DFT results

When L12 ZrIr3 (Pm-3m) is calculated with r2SCAN+rVV10, the net spin moment is 0.00 μ_B/atom. We ran r2SCANh on Cs7Li4TlTa4O16 (P1) and found that its D_calc is 5.50 g cm⁻³ and its energy above the convex hull of competing phases is 27 meV/atom. We ran DFT-PBEsol on the (130) ScHf2N3 surface (Immm) and found that its surface energy γ is 1.67 J/m². We ran r2SCAN+rVV10 on rhombohedral NaNbO3 (R3c) and found that its E_form is -2.78 eV per atom. Experimentally, NaNbO3 (Pbcm) has a formation enthalpy of -1315.9 kJ/mol (298 K). When the (11-21) KAl3SnP4 surface (P3m1) is calculated with r2SCAN+rVV10 (remark: may be polar), the surface energy γ is 0.94 J/m². When the (11-20) RbAg2Au3 surface (P6/mmm) is calculated with DFT (r2SCAN), the surface energy γ is 0.69 J/m². When Sm4Ti3O12 (R-3) is calculated with DFT (r2SCAN), the shear modulus is 90 GPa and the Young's modulus is 232 GPa. We ran r2SCAN+rVV10 on MoRuGe (F-43m) and found that its shear modulus is 76 GPa and its Young's modulus is 203 GPa.